crystal, symmetry, method, atomic volume [Å³/atom]
Mn3ISn2N, "R3m, #160", DFT-PBEsol, 16